formula, space group, case, method, remark, isotropic ⁶⁹Ga hyperfine coupling a [MHz], axial ⁶⁹Ga hyperfine coupling b (A∥ = a + 2b) [MHz]
monoclinic Ga2O3, -, "fluorine–vacancy complex (F_{O}–V_{Ga}), charge +1, spin 3/2, on the Ga site with 4 O at a mean 1.84 Å and the O site with 3 Ga at a mean 1.91 Å, about Cs symmetry, nucleus: Ga with 4 O at 1.82 to 1.87 Å, 1.87 Å from the atom with the most spin, mean of 2 alike", PBEsol on HSE06 geometries, the ground state is unsure; the isotropic part lacks core polarization, -32.4, 0.57
wurtzite GaN, P63mc, "vacancy of Ga, charge -1, spin 1, about Cs symmetry, nucleus: Ga with 4 N at 1.86 to 1.99 Å, 3.32 Å from the atom with the most spin, mean of 2 alike", PBEsol on HSE06 geometries, the isotropic part lacks core polarization, -10.5, -0.43
InGaZnO4, P2/m, "Tc on Ga's site, Ga and Zn ordered in rows, charge +2, spin 1, about Cs symmetry, nucleus: Ga with 4 O at 1.85 to 1.90 Å, 3.26 Å from the atom with the most spin", r²SCAN on HSE06 geometries, the isotropic part lacks core polarization; in a test radical the isotropic part was over 25% off the all-electron value, 32.3, 1.54
alpha-quartz SiO2, -, "gallium–hydrogen complex (Ga_{Si}–H_{i}), charge -1, spin 1/2, about C1 symmetry, nucleus: Ga with 3 O at 1.82 to 1.93 Å, part of the defect and with the most spin", r²SCAN on HSE06 geometries, this charge is never the stable one; the isotropic part lacks core polarization; in a test radical the isotropic part was over 25% off the all-electron value, 4452, 92.0
zincblende GaAs, -, "gallium vacancy, charge 0, spin 3/2, about C3v symmetry, nucleus: Ga with 4 As at 2.45 to 2.47 Å, 2.46 Å from the atom with the most spin, mean of 3 alike", PBEsol on HSE06 geometries, not a gapped ground state in this method; the isotropic part lacks core polarization, -5.75, 1.96